| crystal | case | functional | maximum N-Hf-O angle [°] |
|---|---|---|---|
| gaseous Hf(NMe2)3(OEt)⁺ | doublet, cation of: tris(dimethylamido)(ethoxo)hafnium | ωB97X-D3(BJ) | 117 |